Calculated properties

glassy In₂O₃, In atom (neighbours O at 2.05, 2.13, 2.19 and 2.20 Å; H at 1.88 Å; nearest metal In at 3.32 Å; 1.88 Å from the defect) at an O vacancy holding one H (charge +1; as H on metal; the missing O was bonded to 3 In; nearest metals In at 2.2 Å, In at 2.2 Å, In at 2.3 Å, In at 3.8 Å and In at 3.8 Å) by LAK on r2SCAN geometries (remark: such values missed their lab check, which had only other elements; a learned potential made the glass) => QCC C_Q for In-115 -189 MHz, quadrupole asymmetry parameter η 0.23
zinc-blende gallium arsenide, Cl atom occupying an As lattice site, net charge 0 e by r²SCAN (remark: such values missed their lab check, which had only other elements; one k-point can split like atoms by about 0.3 eV) => initial-state Ga 2p core-level binding-energy shift relative to the perfect crystal, averaged over 2 atoms 2.4 Å from the defect center 0.44 eV, initial-state Ga 2p core-level binding-energy shift relative to the perfect crystal, averaged over 2 atoms 3.0 Å from the defect center 0.20 eV, initial-state Ga 2p core-level binding-energy shift relative to the perfect crystal, averaged over 2 atoms 3.9 Å from the defect center 0.07 eV, initial-state Ga 2p core-level binding energy shift relative to the pristine crystal for an atom 4.4 Å from the defect center 0.03 eV
SrAg5 (P6/mmm) by r²SCAN (remark: not checked against measurements) => areal ballistic conductance for transport normal to the (0001) plane 0.768 ×10¹⁵ S/m², areal ballistic conductance for transport normal to the (10-10) plane 0.526 ×10¹⁵ S/m², areal ballistic conductance for transport normal to the (11-20) plane 0.540 ×10¹⁵ S/m², areal ballistic conductance for transport normal to the (10-11) plane 0.704 ×10¹⁵ S/m², orientation-averaged ballistic conductance per unit area 0.633 ×10¹⁵ S/m²
indium-doped tetragonal ZrO₂ (space group P42/nmc) with In on 12.5% of its cation sites and compensating vacancies on 3.12% of its O sites, zero external stress, random alloy modelled by one Zr₂₈In₄O₆₂ SQS by GGA-PBEsol (remark: not checked against measurements) => direction-averaged optical permittivity 5.50
gaseous Ru(NH2)⁻, triplet, anion of: amidoruthenium by r2SCAN-D4//ωB97X-D3(BJ) (remark: the singlet is spin-contaminated, so the true gap is probably about twice this; a ground state's spin is unsure) => E(singlet) − E(triplet) 0.40 eV
reaction Al(acac)(CH3)2* → Al(acac)(CH3)* + CH3* on Al/Ir-terminated IrAl(110), acac: acetylacetonate by harmonic transition-state theory on rev-vdW-DF2 (remark: this method missed its lab check on barriers; a bond is so stretched that an adsorbate may be little more than its pieces) => log10(k1/s⁻¹), forward step, T = 200 °C 11.4, log10(k1/s⁻¹), forward step, T = 300 °C 11.8, log10(k1/s⁻¹), forward step, T = 400 °C 12.0
(Zn + F)-doped rutile TiO₂ (8-f.u. cell, 1 Ti replaced with Zn, 2 O replaced with F), minimum-energy configuration among those sampled, fully optimized, C2/m symmetry, axes as in undistorted rutile, ordered a ≤ b by DFT-LDA (remark: the same calculation in r2SCAN+rVV10 missed its lab check; undoped rutile TiO2 comes out much too soft) => soft-mode wavenumber along a 81 cm^-1, frequency of the soft mode polarized along b 81 cm^-1, soft-mode frequency ωs in the c direction 136 cm^-1, soft-mode fraction of the ionic dielectric constant along a 0.35, proportion of the ionic dielectric response along b arising from the soft phonon 0.35, soft-mode share of the c-axis lattice permittivity 0.17
gas-phase dissociation ZrF4(NMe3) → ZrF3(NMe3) + F by r2SCAN-D4//ωB97X-D3(BJ) (remark: not checked against measurements) => bond dissociation energy at 0 K 6.75 eV
beta-silicon nitride, Zn interstitial by HSE (remark: a lower state may be missing; this method missed its lab check on levels) => zero-phonon line (ZPL) for hole capture at q = 0 3.03 eV, reorganization energy for hole capture by the q = 0 defect 0.82 eV, average phonon energy for hole capture in charge state 0 74 meV, classical barrier ΔEb for non-radiative hole capture in the 0 charge state 1.50 eV, emission peak energy for radiative hole capture in charge state 0 2.21 eV, emission bandwidth at 300 K for hole capture by a center of charge 0 0.61 eV
O–V pair (neutral atoms, isolated), state: lowest found, energy reference: free atoms by scalar-relativistic Hartree-Fock (remark: not checked against measurements) => interaction energy at a separation of 0.9 Å 37.74 eV, interaction energy at a separation of 1 Å 21.25 eV, interaction energy at a separation of 1.1 Å 11.33 eV, interaction energy at a separation of 1.2 Å 5.177 eV, interaction energy at a separation of 1.3 Å 1.442 eV, interaction energy at a separation of 1.4 Å -0.614 eV
aqueous reaction Si(NH₂)₃-N(SiH₃)₂ + HF + H₃O⁺ (Si–N cleavage, silicon nitride cluster model), associative reaction path, 1 M etchant as a preformed complex, 3 added explicit waters by LC-ωPBE-D3(BJ)/SMD//B3LYP-D4 (remark: this method missed its lab check; the change with temperature is unreliable; probably overstates the barrier, as another protonated group would leave first; ωB97M-V's Si-N barriers are far below those from measured etch rates) => log₁₀(k_TST/s⁻¹) per bond (80 °C, [preassociated etchant] = 1 M) 1.6
Sn-doped GaAs (F-43m, 3.4×10²⁰ cm⁻³, 1.56% of Ga sites substituted), neutral dopants arranged periodically, fixed undoped r2SCAN cell, without spin-orbit interaction by TASK on r2SCAN geometries (remark: not checked against measurements; the Fermi level is uncertain; the sampled k-points may miss some valleys) => Fermi level position with respect to the conduction band edge (EF − Ec) 0.560 eV
a-InGaZnO₄ functionalized with OH at 6.9 groups/nm², Ta atom (bonded to 5 N, and to O of the surface) of intact adsorbed Ta(NMe2)5, adsorbate coverage of 0.86 per nm² by HSE06 ΔSCF on r2SCAN+rVV10 geometries (remark: not checked against measurements; one small patch, and a learned potential made the glass; the surface is metastable, as it has a lower form; at best metastable, as a reacted form is lower; less sure for a transition metal in a compound) => core-level Ta 4f7/2 binding-energy shift (relative to Ta bonded to 5 N in gaseous Ta(NMe2)5) 0.23 eV
Ba-alloyed SrTiO₃ perovskite with 3 Ba on the Sr sublattice per 4 formula units, lowest arrangement found, (001) film clamped to the lattice of LaNiO3, space group P4mm, pseudocubic axes a ≤ b by DFT-LDA (remark: not checked against measurements; for one orientation of the dopants; the cell is polar, so this may be a frozen ferroelectric's response; omits the quantum motion that keeps real SrTiO3 non-polar; includes local shifts around the defects) => formal-charge ionic polarization 42.5 μC/cm²
F in place of one Ti atom 1.3 Å below the Al-terminated γ-TiAl(110) surface, indices of the four-atom cell, F relaxes off the site by RPBE on rescaled rev-vdW-DF2 geometries (remark: the same calculation in rev-vdW-DF2 missed its lab check on pure metals; metastable, as a structure with a displaced host atom lies lower) => substitution energy ΔE_sub (F source: HF gas minus 0.5 H₂, Ti sink: solid Ti) 0.49 eV, energy of the impurity at this site relative to the same kind of site 4.2 Å deep (negative means more stable here) -1.36 eV
the aqueous conversion of [Mn(H3SiO4)(H2O)5]⁺ (octahedral, sextet, ligand bound by 1 O, protonated at O ×3) to [Mn(H3SiO4)(H2O)6]⁺ (pentagonal bipyramidal, sextet, ligand bound by 1 O, protonated at O ×3), balanced by liquid water; ligand, in any protonation state: silicate by LC-ωPBE-D3(BJ)/SMD//B3LYP-D4 with no outer waters (remark: not checked against measurements) => ΔG°(25 °C) 31.1 kJ mol⁻¹
acid hydrolysis of the Si–F bond in Si(SiH₃)₃–F (a cluster model of halogen-etched silicon) by H₃O⁺ in aqueous solution, no further explicit waters, etchant at 1 mol/L, direct path with no adduct by ωB97M-V/SMD//B3LYP-D4 (remark: this method missed its lab check; with so few waters the separated reactants lie too high, so the etchant seems too reactive) => electronic energy of the entrance-channel complex relative to the separated-reactant asymptote -14.9 kJ mol⁻¹, electronic energy of the transition state relative to the separated reactants (Si-O forms, Si-F breaks and H transfer) 149.7 kJ/mol, electronic energy of the post-reaction complex with respect to the separated reactants 40.5 kJ mol⁻¹
Hf–O bond cleavage by F⁻ in the hafnium silicate cluster model HfF₃-OSi(OH)₃ in aqueous solution, plus 3 explicit H2O, etchant conc. 1 M, route beginning with attachment of the incoming group to the metal by PBE0-D3(BJ)/SMD//B3LYP-D4 (remark: this method missed its lab check; includes the metal's uptake of water; the metal may hold too few waters; forms with a further bridge, which can be much lower, were left out) => Gibbs free energy of the reactant complex relative to the separated reactants at 25 °C -86.2 kJ mol⁻¹, ΔG‡(TS1) vs. separated reactants (Hf–F formation, 25 °C) -45.9 kJ mol⁻¹, free energy of intermediate 1 (bond not yet cleaved, new ligand other than water bound to the metal) at 25 °C with respect to the separated reactants -107.8 kJ mol⁻¹, free energy at 25 °C of the second activated complex (2 hydrogen transfers) relative to the sum of the individual reactant free energies -77.4 kJ mol⁻¹, relative Gibbs energy ΔG of INT2 (bond uncleaved, incoming non-water group bound to the metal, 25 °C, separated reactants as zero) -81.8 kJ mol⁻¹, Gibbs free energy of the product complex relative to the separated reactants at 25 °C -88.2 kJ mol⁻¹
CaRhIn4 (Pmma), r2SCAN structure, axes b < c < a by GGA-PBEsol => areal ballistic conductance for transport normal to the (111) plane 0.296 ×10¹⁵ S/m²
substitutional Na on the Ti site in amorphous TiSi, sample mean, one value per site by PBEsol on r2SCAN geometries (remark: not checked against measurements; a learned potential made the glass; only 2 sites gave a value; sites were chosen for an easy hop of the host's atom) => migration barrier into a neighboring Ti vacancy 0.41 eV
bare Mo(110), reaction MoCl5 → MoCl4* + Cl* at a full inhibitor layer of methanethiol (bound by MeSH → CH3S* + ½ H2; 7.8 per nm²), less one molecule per cell,, 1.54 nm² cell, gas at 10 Pa by transition-state theory on optB88-vdW//r2SCAN+rVV10 (remark: not checked against measurements; each molecule is taken to wait as the bound ion; from a constrained structure, not a true saddle; the adsorbed precursor is ionized, so this holds only at about one per cell; the inhibitors move aside, over an unknown barrier; with estimated vibrations) => kB T² d ln k/dT for the reaction from the adsorbed state at 400 °C 1.27 eV, log10 of the forward rate constant from the adsorbed state (s⁻¹) at 400 °C 2.5, log10 of the forward rate per site in s⁻¹ at 400 °C, ignoring the reverse reaction 2.5
clean (110) surface of tungsten, reaction HfCp(NMe2)3 → Hf(C5H5)(NMe2)2* + NMe2* (HfCp(NMe2)3 = (cyclopentadienyl)tris(dimethylamido)hafnium) at a full inhibitor layer of pyridine (bound by pyridine → C5H4N* + ½ H2; 4.7 per nm²), surface cell area 1.48 nm², p = 10 Pa by transition-state theory on rev-vdW-DF2//r2SCAN+rVV10 (remark: not checked against measurements; from a constrained structure, not a true saddle; with estimated vibrations) => log10 of the forward rate constant from the adsorbed state (s⁻¹) at 250 °C -45.2
the reaction SiF* + H* → HF* + Si* on Si-terminated CoSi2(111) by optB88-vdW//rev-vdW-DF2 (remark: the same calculation in rev-vdW-DF2 missed its lab check) => activation energy relative to the separately adsorbed reactants 2.08 eV
amorphous Al₂O₃ with 7.2 OH per 100 Å² of surface, reaction Si(nPr)Cl3 → Si(nPr)Cl2* + Cl* (Si(nPr)Cl3 = trichloro(propyl)silane), surface cell area 1.11 nm², p = 10 Pa by transition-state theory on rev-vdW-DF2//r2SCAN+rVV10 (remark: this method missed its lab check on sticking probabilities; includes a surface proton's move; one patch of a glass that a learned potential made; the product can fall back, so it assumes a further step that takes 1 s; the slab has a lower form; with estimated vibrations) => log10 of net reaction events per site per second at 150 °C, disregarding competing reactions -11.9, log10 of net reaction events per site per second at 250 °C, disregarding competing reactions -12.5, log10 of net reaction events per site per second at 350 °C, disregarding competing reactions -13.0, log10 of net reaction events per site per second at 450 °C, disregarding competing reactions -13.3